Computed values

With rev-vdW-DF2, we obtain for the band of the N-H stretch of NH bonded to C and two Mo (one mode per cell) at the reacting site after the step aniline → NHPh* + H* (aniline dissociates at a bond to H) on bare Mo(110) (1.1 nm² cell) (remark: the product may have lower forms) a mean bond length ⟨r⟩ of the stretching bonds of 1.029 angstrom.